Simulation summary

| formula | symmetry | case | lab value | functional | calculated electronic band gap [eV] |
|---|---|---|---|---|---|
| Ga2Al2NP3 | P3m1 | -1.5% uniaxial strain along [0001] | - | TASK | 1.53 |
| PbBPO5 | P3121 | - | - | B3PW91 | 6.41 |
| Ti2Mo8AlNi | P-1 | - | - | HSE06 | 0.00 |
| 2H-barium nickel trioxide | P63/mmc | - | - | TPSSh | 2.57 |
| UCuGa | P63/mmc | - | - | HSE06 | 0.00 |
| Zn2SeO | P-4m2 | - | - | HISS | 2.05 |
| SrCuSb | P63/mmc | - | - | HISS+SOC | 0.49 |
| TaCo2 | Fd-3m | at 12 GPa | - | WC | 0.00 |
| paraelectric lithium metatantalate | - | +6.75% shear strain between [0001] and [1-100] | unstrained LiTaO3 (R3c): band gap = 4.7 eV | HSE06 | 4.67 |
| CmCl3 | P63/m | +3.6% shear strain between [11-20] and [1-100] | - | r2SCAN | 3.63 |
| C10H6O6 | C2/c | at 4.5 GPa | - | DD-PBE0 | 3.88 |
| VTe2 | P63mc | at 0.5 GPa | - | PBEsol+DMFT | 0.00 |
| Au7Li | I4/mmm | - | - | HSE06 | 0.00 |
| Ni5GeSi | P4/mmm | - | - | PBEsol+DMFT | 0.00 |
| CsKI2O6 | Pm | - | - | HSE06 | 4.21 |
| Hf2WAl2Ga | C2/m | +6.75% shear strain between [001] and [010] | - | HISS+SOC | 0.00 |